First-principles data

[r2SCAN+rVV10] monoclinic Sc2 Se3 (P2_1/m), at 300 K: median free path ℓ of the phonons that carry heat = 43 nm, median velocity of the phonons responsible for heat conduction = 2.3 km/s, median phonon scattering time for heat-carrying modes = 16 ps